When cubic BaSrMnSbO6 [F-43m] is calculated with mBEEF, the formation enthalpy is -2.46 eV per atom.
We ran MACE-MPA-0+D3(BJ) (machine-learned potential) on rhombohedral Ba2CaB2O6 [R-3m] and found that its formation enthalpy is -3.06 eV per atom.
Experimentally, K3AlF6 (I41/a) has a formation enthalpy of -3326.3 kJ/mol (298 K). We ran PBEsol on tetragonal potassium hexafluoroaluminate [I4/m] and found that its formation enthalpy is -3.18 eV per atom.
When spinel magnesium cobaltite is calculated with PBEsol, the formation enthalpy is -1.58 eV per atom.
Experimentally, AgInTe2 (I-42d) has a formation enthalpy of -123 kJ/mol. When monoclinic silver indium telluride [P21] is calculated with SevenNet-l3i5 (machine-learned potential), the formation enthalpy is -0.28 eV per atom.
When orthorhombic ordered Sn0.6Si0.4 [Imma] is calculated with PBEsol, the formation enthalpy is 0.14 eV per atom.
We ran PET-OMat-S (machine-learned potential) on tetragonal NiAg4 [I4/mmm] and found that its formation enthalpy is 0.11 eV per atom.
When tetragonal NbAg5Zn4 [P4/mmm] is calculated with PET-OMat-S (machine-learned potential), the formation enthalpy is 0.01 eV per atom.
When Ni2AgAl3 [P3m1] is calculated with AM05, the formation enthalpy is -0.20 eV per atom.
When orthorhombic MgZn2SeTe2 [Immm] is calculated with PBEsol, the formation enthalpy is -0.44 eV per atom.
When cubic Sc3Ga [Pm-3m] is calculated with MACE-MPA-0 (machine-learned potential), the formation enthalpy is -0.32 eV per atom.
When trigonal WSSe [P3m1] (P3m1 order with 33% unlike pairs) is calculated with LDA (remark: doubtful: it includes the strain energy of another functional's geometry), the formation enthalpy is -0.81 eV per atom.
When orthorhombic ordered Mg0.25Cd0.5Zn0.25O [Pmm2] is calculated with RPA@r2SCAN, the formation enthalpy is -1.65 eV per atom.
We ran MS0 on orthorhombic ordered K2Na0.25Li0.75Sb [Imm2] (remark: doubtful: it includes the strain energy of another functional's geometry) and found that its formation enthalpy is -0.48 eV per atom.
When Ni2AgAl4 [R3m] is calculated with PBEsol, the formation enthalpy is -0.18 eV per atom.
When hexagonal FeCoSi [P63/mmc] is calculated with PET-OMat-S (machine-learned potential), the formation enthalpy is -0.36 eV per atom.
When cubic Ba2Ru2O7 [Fd-3m] is calculated with PBEsol, the formation enthalpy is -1.60 eV per atom.
We ran PBEsol on trigonal InGa2Al3As6 [P3m1] and found that its formation enthalpy is -0.33 eV per atom.
We ran rMS-RPBEl on cubic HfNb3Co8Ru4 [Pm-3m] (remark: doubtful: it includes the strain energy of another functional's geometry) and found that its formation enthalpy is -0.02 eV per atom.
When orthorhombic Hf3AlC [Cmcm] is calculated with PET-OMat-S (machine-learned potential), the formation enthalpy is -0.63 eV per atom.
We ran PET-OMat-S (machine-learned potential) on cubic TiCoCuAl [F-43m] and found that its formation enthalpy is -0.42 eV per atom.
When rhombohedral EuOH [R-3m] is calculated with PBEsol, the formation enthalpy is -1.93 eV per atom.
When hexagonal Sr3Sb2P [P-62m] is calculated with SCAN (remark: doubtful: it includes the strain energy of another functional's geometry), the formation enthalpy is -1.11 eV per atom.
We ran RPA@r2SCAN on cubic Cr6PdGa [Pm-3] and found that its formation enthalpy is 0.02 eV per atom.
When monoclinic S2I [C2/m] is calculated with PET-OMat-S+D3(BJ) (machine-learned potential), the formation enthalpy is -0.03 eV per atom.
When trigonal Fe2Co3Ge [P-3m1] is calculated with PBEsol, the formation enthalpy is -0.14 eV per atom.
We ran r2SCAN+rVV10 on monoclinic K3GaH2F4 [C2/m] and found that its formation enthalpy is -2.16 eV per atom.
When Fe2Al3Ga [C2] is calculated with PBEsol, the formation enthalpy is -0.30 eV per atom.
When trigonal Si3NbHf2N6 [P3m1] is calculated with PBEsol, the formation enthalpy is -0.89 eV per atom.
When hexagonal Sc6CuTeSe [P-62c] is calculated with HSE06 (remark: doubtful: it includes the strain energy of another functional's geometry), the formation enthalpy is -0.74 eV per atom.
When trigonal BaIrGeO6 [P312] is calculated with optB88-vdW (remark: doubtful: it includes the strain energy of another functional's geometry), the formation enthalpy is -1.77 eV per atom.
We ran PBEsol on cubic Cs2TaBr6 [Fm-3m] and found that its formation enthalpy is -1.50 eV per atom.